Computed values

- (112̄0)-oriented SnGe₂Se₂Te surface (P3m1), film 8.3 angstroms in thickness: HSE06@PBE ionization potential (IP) 5.1 eV
- Ga2AlP3 (Imm2), (100) surface, 7.7 Å film: RPBE+D3 ionization potential (IP) 5.5 eV
- (112̄0)-oriented ordered PbS₀.₈Se₀.₂ surface (R3̄m), film 4.2 angstroms in thickness: LDA ionization potential (IP) 4.9 eV
- (1 1 1)-oriented Cs₂TeCl₆ surface (Fm3̄m), film 11.6 angstroms in thickness: PBE ionization potential (IP) 5.9 eV